With PBEsol+D3(BJ), we obtain for AlAsIn2P2 (space group P3m1) a heat of formation of -0.22 eV per atom.